First-principles data

crystal; symmetry; system; method; remark; pair interaction energy (negative = attractive) [eV]
V4O9N; P1; near configuration; DFT (LDA); doubtful: it includes the strain energy of another functional's geometry; -0.211
Zr15C10N2O3; P-1; large pair separation; r²SCAN+SOC; doubtful: it includes the strain energy of another functional's geometry; -0.050
Al27Cu2Ni16; Cm; middle pair; mBEEF; doubtful: it includes the strain energy of another functional's geometry; -0.003
As14Be2Te19; P1; large pair separation; SCAN+rVV10; doubtful: it includes the strain energy of another functional's geometry; -2.458